| compound | space group | system | method | result |
|---|---|---|---|---|
| Au$_{4}$AlGa intermetallic | Pmc2$_{1}$ | - | DFT (PBEsol) | density of states within about 0.4 eV of the Fermi level 0.234 states/eV per atom |
| hafnium zirconium zinc oxide Hf$_{5}$ZrZn$_{2}$O$_{2}$ | Amm2 | at 4 GPa | PET-OMAD-S (machine-learned potential) | volume 15.5 Å³ per atom |